First-principles data

aminated m-HfO2(001) surface with bridging NH2 and bridging OH coverages of 3.8 and 3.8 nm⁻², respectively, surface O atom (bonded to H and 2 Hf; donating an H bond to O; 0.4 Å below the adsorbate-free surface's top heavy atom) beside reacted hexafluorobutadiene (split into C4F5 (on O) and F (on Hf)), adsorbed at a surface density of 0.95 × 10¹⁴ per cm² / HSE06 ΔSCF on r2SCAN+rVV10 geometries (remark: its lab check passed, but had no case like this; the surface is metastable, as it has a lower form; other products may be lower) / O 1s core-level binding energy (CLBE, from the surface's pre-adsorption vacuum level, aligned to one measured peak): 536.01 eV / EB(O 1s) − EB(substrate O 1s): 1.32 eV
hydroxyl-terminated α-Al2O3(0001) at a bridging OH coverage of 15.3 nm⁻², O atom (in a molecule with no bond to the surface; bonded to C; accepting 2 H bonds from O) of intact adsorbed 2,2,6,6-tetramethyl-3,5-heptanedione (enol), adsorbed at a surface density of 0.73 × 10¹⁴ per cm² / r2SCAN ΔSCF on r2SCAN+rVV10 geometries (remark: its lab check passed, but had no case like this) / O 1s core-level binding energy (CLBE, from the surface's pre-adsorption vacuum level, aligned to one measured peak): 536.48 eV / EB(O 1s) − EB(substrate O 1s): 2.24 eV / initial-state contribution to the O 1s core-level shift relative to the substrate peak: 2.24 eV / relaxation contribution to the O 1s chemical shift with respect to the substrate peak: 0.00 eV